Simulation summary

Calculations on a surface Ru atom (bonded to 6 Al and 4 Ru, and to I of the adsorbate; 0.1 Å above the adsorbate-free surface's top heavy atom; one of 6 alike) beside intact adsorbed HfI4 on pristine RuAl (110) facet (adsorbed at a surface density of 1.00 × 10¹⁴ per cm²) with RPBE ΔSCF on r²SCAN+rVV10 geometries (remark: its lab check passed, but had no case like this; partly dissociated, with a bond stretched by over 18%; its calibration, in a metal, may not carry over) yield a BE(Ru 3d5/2) relative to the Fermi edge with single-line experimental calibration of 278.60 eV.

Calculations on a surface Ru atom (bonded to H and 9 Ru; level with the adsorbate-free surface's top heavy atom; one of 2 alike) beside reacted MeCHO (split into C2H3O (on Ru) and H (on Ru)) on uncovered (0001) face of ruthenium (adsorbed at a surface density of 0.99 × 10¹⁴ per cm²) with RPBE ΔSCF on r²SCAN+rVV10 geometries (remark: other products may be lower) yield a BE(Ru 3d5/2) relative to the Fermi edge with single-line experimental calibration of 279.62 eV and a XPS chemical shift of Ru 3d5/2 from the substrate component of -0.37 eV.